First-principles data

GW (G₀W₀@r²SCAN) predicts that Cr₃VSe₅S [P1, no. 1] (remark: doubtful) has a calculated energy band gap of 0.81 eV.
DFT-HSE06 gives Zn₅MgSr [I4̄m2, no. 119] a calculated energy band gap of 0.00 eV.
AM05 gives Cu₃W [Pm3̄m, no. 221] a calculated energy band gap of 0.00 eV.
In experiments on CuLaOTe (P4/nmm), the band gap is 2.3 eV (ZrCuSiAs type). DFT-HSE06 gives CuLaOTe [P4/nmm, no. 129] a calculated energy band gap of 2.30 eV.
HSE06+D3 predicts that CO₂ [R3̄m, no. 166] has a calculated energy band gap of 8.37 eV.
DFT-r2SCAN predicts that BaSrPt [I4mm] (on the lattice of BaSrCu) has a calculated energy band gap of 0.00 eV.
DFT-PBEsol predicts that KTe [Pbam, no. 55] has a calculated energy band gap of 0.70 eV.
HSE06+D3(BJ) predicts that SnZrS₃Se [P3m1, no. 156] has a calculated energy band gap of 1.28 eV.
rev-vdW-DF2 gives TaNbAsP [Cm] a calculated energy band gap of 0.00 eV.
BEEF-vdW predicts that NbV [Fd3̄m, no. 227] (keeping the TaNb lattice) has a calculated energy band gap of 0.00 eV.
DFT (LDA) predicts that Mg₂STe [R3m, no. 160] has a calculated energy band gap of 1.37 eV.
GLLB-SC predicts that AlB₂N₃ [P6₃mc, no. 186] (8 GPa) has a calculated energy band gap of 6.47 eV.